LDA gives a neutral Pt vacancy (site 4 of 4) in Mn2Pt9Sn [P4/mmm] (24-atom cell, from the pure elements) (remark: doubtful: it includes the strain energy of another functional's geometry) a formation enthalpy of 1.5 eV.
HSE06 predicts that a neutral interstitial oxygen atom (O$_{\mathrm{i}}$) in Zr$_{3}$Ta$_{5}$C$_{8}$ [Cm, No. 8] (vs. pure elements, 48 atoms/cell) (remark: doubtful: it includes the strain energy of another functional's geometry) has a formation enthalpy of 1.3 eV.
rev-vdW-DF2 gives a neutral molybdenum antisite on the tungsten site (Mo$_{\mathrm{W}}$) in ordered W$_{0.125}$Mo$_{0.875}$ [P4/mmm, No. 123] (32-atom host supercell, W-rich regime) (remark: doubtful: it includes the strain energy of another functional's geometry) a formation enthalpy of 0.0 eV.
r2SCAN predicts that a neutral indium vacancy defect (Vac$_{\mathrm{In}}$) (site 2 of 2) in KYIn$_{2}$I$_{6}$ [R3, No. 146] (vs. pure elements, 30 atoms/cell) has a formation enthalpy of 1.0 eV.